{"formula": "ordered Ga0.125Al0.875P0.5As0.5", "sg": "P1", "case": "neutral As-on-P antisite (site 3 of 4), 32-atom cell", "xc": "DFT (LDA)", "theoretical widest gap in the density of states around EF [eV]": 1.371, "theoretical energy separation between the highest filled and lowest empty states [eV]": 1.371}
{"formula": "Be2Ge2PAs3", "sg": "C2", "case": "Pb substituting for Ge, 1 in 8", "xc": "hybrid DFT (HSE06)", "theoretical widest gap in the density of states around EF [eV]": 1.098, "theoretical energy separation between the highest filled and lowest empty states [eV]": 1.098}
{"formula": "calcium manganese iodide (Ca2MnI6)", "case": "neutral Mn-on-Ca antisite in a sheet, 36-atom cell", "xc": "hybrid DFT (HSE06)", "theoretical widest gap in the density of states around EF [eV]": 4.123, "theoretical energy separation between the highest filled and lowest empty states [eV]": 4.123, "net spin magnetic moment per cell [μB]": 25, "largest local magnetic moment (spin contribution) [μB]": 4.565}
{"formula": "rhombohedral BiAlO3", "sg": "R3c", "case": "substitutional Cu on the Bi site, 1 in 8", "xc": "HISS", "theoretical widest gap in the density of states around EF [eV]": 2.337, "theoretical energy separation between the highest filled and lowest empty states [eV]": 1.623, "net spin magnetic moment per cell [μB]": 2, "largest local magnetic moment (spin contribution) [μB]": 0.886}
{"formula": "InGa4Al2N7", "sg": "Cm", "case": "neutral Ga-on-Al antisite (site 1 of 2), 42-atom cell", "xc": "B1WC", "theoretical widest gap in the density of states around EF [eV]": 2.189, "theoretical energy separation between the highest filled and lowest empty states [eV]": 2.189}
{"formula": "zinc telluride", "sg": "P-3m1", "case": "neutral Te monovacancy, 36-atom cell", "xc": "r2SCAN+D4", "theoretical widest gap in the density of states around EF [eV]": 1.443, "theoretical energy separation between the highest filled and lowest empty states [eV]": 1.443, "experiment": "undoped ZnTe (cubic, F-43m): band gap 2.28 eV (300 K, direct)"}
{"formula": "Tl3PO4", "sg": "P63", "case": "Pb substituting for Tl, 8.33% Pb", "xc": "DFT-PBEsol", "theoretical widest gap in the density of states around EF [eV]": 2.269, "theoretical energy separation between the highest filled and lowest empty states [eV]": 0.000}
{"formula": "ordered K2CuP0.5Sb0.5", "sg": "Amm2", "xc": "DFT (LDA)", "theoretical widest gap in the density of states around EF [eV]": 0.985, "theoretical energy separation between the highest filled and lowest empty states [eV]": 0.985}
{"formula": "Ge1 O8 Zr3", "sg": "I-42m", "case": "substitutional Ru on the Zr site (8-fold site), 1 in 6", "xc": "hybrid DFT (HSE06)", "remark": "doubtful", "theoretical widest gap in the density of states around EF [eV]": 2.410}
{"formula": "Al1 As2 In2 Sb1", "sg": "Cm", "xc": "hybrid DFT (HSE06)", "theoretical widest gap in the density of states around EF [eV]": 0.740, "theoretical energy separation between the highest filled and lowest empty states [eV]": 0.740}
{"formula": "Ag2ZnSiS4", "sg": "Pc", "case": "As substituting for S (site 2 of 4), 1 in 16", "xc": "hybrid DFT (HSE06)", "theoretical widest gap in the density of states around EF [eV]": 1.463, "theoretical energy separation between the highest filled and lowest empty states [eV]": 1.088, "net spin magnetic moment per cell [μB]": 1, "largest local magnetic moment (spin contribution) [μB]": 0.295, "experiment": "undoped Ag2ZnSiS4 (monoclinic, Pc): band gap 3.28 eV (direct)"}
{"formula": "lead(II) sulfide", "sg": "P21/m", "case": "substitutional Sn on the Pb site (6-fold site), 1 in 16", "xc": "DSH", "theoretical widest gap in the density of states around EF [eV]": 1.654, "theoretical energy separation between the highest filled and lowest empty states [eV]": 1.654, "experiment": "undoped PbS (Fm-3m): band gap 0.41 eV (direct)"}